Computed values

Formula  Space group  Functional  Remark  Result
PbZrO3/Ba0.5Pb0.5Zr0.75Hf0.25O3 on PbSnO3(001)  -  a dielectric-dependent hybrid+SOC  this method failed a lab check: barrier for electrons  conduction-band edge of Ba0.5Pb0.5Zr0.75Hf0.25O3 above that of PbZrO3 0.356 eV
HfGe2 on CdSe(10-10)  -  DFT-r2SCAN  -  γ_int -0.169 J m-2
ZnIn2Te4(100)/BaZrO3(100) stack  -  r2SCAN+rVV10 with HSE06 band edges  -  valence-band edge of ZnIn2Te4 above that of BaZrO3 0.857 eV; conduction-band edge of ZnIn2Te4 above that of BaZrO3 -2.38 eV
single-layer WSSe (S side down) supported on ZrSiSe  -  r2SCAN+rVV10 with HSE06 band edges  this method failed a lab check: a barrier's change between two contacts, against spectra  Ec − EF at the interface 0.942 eV; EF − Ev at the interface 0.988 eV
SiC2N4(111) with a HfMo2(111) overlayer  -  r2SCAN+rVV10  -  minimum interfacial distance 2.06 Å
P63/mmc Ti2InN(0001) on Fd-3m Ge(111)  -  r2SCAN+rVV10  this method failed a lab check: work of separation  separation work 3.27 J m-2
Cu(111)/monazite-type LaPO4(010) stack  -  r2SCAN+rVV10  this method failed a lab check: a work of adhesion's change between two substrates  ideal work of separation (W_sep) 0.590 J m-2; effective work of adhesion min(W_sep, 2γ_metal) 0.594 J m-2; equilibrium wetting angle θeq 133 degrees
Sr3Lu4O9  R32  DFT-r2SCAN  -  misfit strain for the best symmetry-preserving match to Si(111) 13.7 %; minimum matching area on Si(111) within 2% lattice mismatch 90 Å²; lattice mismatch strain with Si(111) for the best simple match that retains symmetry 13.7 %; epitaxial strain on Si(111) (best simple match) 13.7 %
AlSb0.8125As0.1875–Al0.0625Ga0.9375As0.3125Sb0.6875 heterointerface grown on GaSb(001)  -  HSE06+SOC  -  conduction-band edge of Al0.0625Ga0.9375As0.3125Sb0.6875 above that of AlSb0.8125As0.1875 -0.579 eV; valence-band edge of AlSb0.8125As0.1875 above that of Al0.0625Ga0.9375As0.3125Sb0.6875 -0.457 eV; calculated band gap Eg of AlSb0.8125As0.1875 1.44 eV; calculated band gap Eg of Al0.0625Ga0.9375As0.3125Sb0.6875 0.405 eV
KPrTe2(10-14) with an Au(111) overlayer, coincidence cell 3  -  r2SCAN+rVV10  this method failed a lab check: work of separation  separation work 0.892 J m-2
Nb4N5(001) with a ThGe(100) overlayer  -  r2SCAN+rVV10  -  separation work 1.63 J m-2; minimum interfacial distance 2.15 Å; V_CPD 0.828 eV
single-layer SnO supported on Ta2Se  -  r2SCAN+rVV10 with HSE06 band edges  this method failed a lab check: a barrier's change between two contacts, against spectra  Ec − EF at the interface 1.61 eV; EF − Ev at the interface 2.38 eV
Dy2O3(110) with a Hf(0001) overlayer  -  r2SCAN+rVV10  this method failed a lab check: work of separation  separation work 1.82 J m-2
P-3m1 TiTe2(0001) on I222 Ag2BaSnSe4(001)  -  r2SCAN+rVV10  -  minimum interfacial distance 3.06 Å; interface dipole potential 0.193 eV
Sb2Te3(0001) with a ferroelectric orthorhombic ZrO2(100) overlayer  -  r2SCAN+rVV10  -  separation work 0.346 J m-2; minimum interfacial distance 3.08 Å; interface dipole potential 0.579 eV
BaCdAsF  P4/nmm, tetragonal  DFT-HSE06  -  p-type Fermi surface complexity factor calculated with the HSE06 hybrid functional 2.6; minimum effective mass of holes over all directions at the HSE06 level 0.37 m₀; minimum vertical separation between the two highest valence bands near the VBM (HSE06) 0.18 eV; assured valence-band Fermi surface complexity factor Nv*K* from HSE06 2.6; assured valence-band density of states effective mass at the HSE06 level 1.04 m₀